{"formula": "NbS2", "sg": "R3m", "case": "external pressure of 8 GPa", "xc": "rVV10", "remark": "doubtful: it includes the strain energy of another functional's geometry", "enthalpy relative to the trigonal prismatic (2H) structure [meV/atom]": -8.11}